| formula | space group | system | measured | method | remark | magnetic moment [Bohr magnetons per atom] |
|---|---|---|---|---|---|---|
| CoRu5Sn6 | C2/m | (001) in-plane biaxial strain of +2.4%, no out-of-plane cell relaxation | - | PBEsol | - | 0.26 |
| Ru5Ir2Si2Ge2 | P3m1 | - | - | mBEEF | - | 0.15 |
| C4H12Cl2CoN20 | P4nc | at 4 gigapascals | - | DD-RSH-CAM | - | 0.03 |
| Ca2FeN2 | C2/m | - | - | HSE06 | not the ground state | 0.60 |
| FePd6Ni2 | Fmmm | +1.2% equibiaxial strain in (001) | - | PBEsol | - | 0.72 |
| Fe6InGe | P4/mmm | sheared by +1.5% between the [110] and [001] axes | - | PBEsol | - | 1.68 |
| La3TiAl2O9 | P-3m1 | +3% equibiaxial strain in (11-20) | - | OFR2 | - | 0.07 |
| RhCoPtAl | Pmmm | 120-degree spiral spin configuration | - | LDA | - | 0.00 |
| CoNiPd4 | Amm2 | - | - | vdW-DF2 | - | 0.67 |
| HfVS2Se2 | P-3m1 | - | - | r²SCAN+rVV10 | - | 0.17 |
| CuPbF6 | R-3 | - | - | LDA | - | 0.12 |
| MnPdNi4 | F-43m | FM configuration | - | PBEsol | - | 0.95 |
| TiFe4Ir | F-43m | FM configuration | - | TM | - | 1.30 |
| CoPt | P-3m1 | - | CoPt (CuAu type, P4/mmm): saturation moment per atom = 1 μB (0 K, ordered state) | PBEsol | - | 1.04 |
| Ba6Re2N6O | R-3 | - | - | PBEsol | doubtful | 0.07 |
| MnIrCoSn | F-43m | - | - | MS0 | - | 1.27 |